First-principles data

r2SCAN predicts that YbPd3 (Pm-3m) has a reflectance at a wavelength of 450 nm of 50 %, a reflectance at a wavelength of 550 nm of 39 %, a reflectance at a wavelength of 633 nm of 38 % and a reflectance at a wavelength of 650 nm of 38 %.
r2SCAN predicts that CeCoSi2 (Cmcm) has a shear modulus of 72.5 GPa, a tensile modulus of 181 GPa, a transverse contraction ratio of 0.25, a density of 6.38 g/cm^3, a modulus of hydrostatic compression of 117 GPa and a universal anisotropy of 0.25.
r2SCAN gives KAsIF3 (P-1) a formation energy of -2.1 eV per atom.
r2SCAN gives Ta4CTe5 (C2/m) an absorptive part ε2 of the interband dielectric function averaged from 800 to 2500 nm of 19.